First-principles data

GeMgO₃ (001) (space group C2/m, no. 12), slab thickness = 11.5 Å
functional: rigid-ion Morse (force field)
surface energy σ: 1.4 J/m2

Cl₃FRb₄ (space group Pm3̄m, no. 221)
functional: PBEsol
cell volume per atom: 33 Å^3/atom

orthorhombic GeN₂Zn (100) (space group Pna2₁, no. 33), slab thickness = 8.2 Å
functional: HSE06@PBE
IP: 6.4 eV

BCTa₄ (space group P4/mcc, no. 124), vanadium on the Ta site, substituted fraction x = 1/16
functional: r²SCAN
remark: doubtful: the cells may differ in a second way, such as a distortion that only some of them made, so their differences needn't come from the stated change
unit-cell edge length a: 5.641 Å
length of lattice vector c: 4.928 Å
average distance from the dopant site to its 4 nearest neighbors: 2.366 Å
relative change in volume per atom: -1.318 %

AgTi₃ (space group Imm2, no. 44)
functional: r²SCAN
remark: doubtful: it includes the strain energy of another functional's geometry
formation energy per atom: 0.1 eV per atom

Co3Pt2Ni2 (space group I4/mmm)
functional: LDA
near-Fermi-level density of states (DOS, window half-width ≈ 0.4 eV): 1.389 states/eV per atom
near-E_F spin polarization: -50.41 %
maximum site-projected spin moment: 1.735 Bohr magnetons

As₂BiMg₆Sb (space group Fmm2, no. 42)
functional: PBE
G_VRH: 18.59 GPa
E_VRH: 47.96 GPa
max. Γ phonon freq. (computed cell): 304.3 cm⁻¹
Mg₃AsSb–Mg₃AsBi mixing energy (Pm endmembers as reference): -0.150 meV atom⁻¹

Al₂Si₂Sr (space group P3̄m1, no. 164), K(Sr) center, substituted fraction x = 1/6
functional: PBE
substitution energy: 1.6 eV